According to DFT (LDA), Ag<sub>2</sub>ZrCl<sub>6</sub> (space group #148) (remark: doubtful) has a m<sub>h</sub>* (harmonic average over directions) of 1.755 m_e.
At the DFT (r2SCAN) level, BeZn<sub>4</sub>Se<sub>4</sub>Te (space group #8) (remark: doubtful) shows a m<sub>h</sub>* (harmonic average over directions) of 0.457 m_e.
According to mBJ, Be<sub>2</sub>Mg<sub>2</sub>SeTe<sub>3</sub> (space group #115) (remark: doubtful) has a m<sub>h</sub>* (harmonic average over directions) of 0.530 m_e.
According to DFT (r2SCAN), Li<sub>2</sub>HgGeS<sub>2</sub>Te<sub>2</sub> (space group #42) (remark: doubtful) has a m<sub>h</sub>* (harmonic average over directions) of 0.684 m_e.
According to mTASK, CaSn2S3 (space group I4/mmm) has a m<sub>h</sub>* (harmonic average over directions) of 0.108 m_e and a median photon energy of the optical transitions of 3.187 eV.
According to DFT (PBEsol), SrCa<sub>2</sub>P<sub>2</sub> (space group #164) has a m<sub>h</sub>* (harmonic average over directions) of 0.678 m_e, a shear modulus (VRH average) of 23.83 GPa, an isotropic Young's modulus in the Voigt–Reuss–Hill (VRH) scheme of 60.46 GPa, an elastic constant C<sub>11</sub> of 79.76 GPa and an elastic constant C<sub>12</sub> of 36.20 GPa.
According to r2SCAN+SOC, Rb2AuF (space group Cmcm) has a m<sub>h</sub>* (harmonic average over directions) of 0.772 m_e.
According to DFT (LDA), In<sub>2</sub>Al<sub>2</sub>AsSb<sub>3</sub> (space group #25) has a m<sub>h</sub>* (harmonic average over directions) of 0.085 m_e.